Computed values

At the r2SCAN+rVV10 level, a Cl atom (in AlCl2; bonded to Al) of the adsorbed product of the step O-H* + AlCl3 → O-AlCl2* + HCl on amorphous Ta2O5 with 4.7 OH per nm² (coverage 0.79 per nm²) (remark: one small patch, and a learned potential made the glass; the surface is metastable, as it has a lower form; the product may have lower forms) shows a bond length d(Cl-Al) of 2.16 Å and a vertical distance above the highest heavy atom of the adsorbate-free surface of 1.9 Å.
At the r2SCAN+rVV10 level, a Cl atom (bonded to Al of the surface) of the adsorbed product of the step SiCl3* → SiCl2* + Cl* (earlier: Si2Cl6 dissociates at its bond to SiCl3; SiCl3 = trichlorosilyl) on bare alpha-Al2O3 (0001) (coverage 0.73 × 10¹⁴ cm⁻²) (remark: the product may have lower forms) shows a Cl–Al(surf) bond length of 2.13 Å and a vertical distance above the highest heavy atom of the adsorbate-free surface of 2.7 Å.